{"formula": "SrCd3Al2", "sg": "P6/mmm", "xc": "HSE06 hybrid DFT", "formation energy from the elements [eV atom⁻¹]": -0.12}
{"formula": "Ge1 O6 Ta1 Y1", "sg": "#149", "xc": "N12", "remark": "doubtful", "directional harmonic mean hole mass ⟨1/mh*⟩⁻¹ [m0]": 2.264}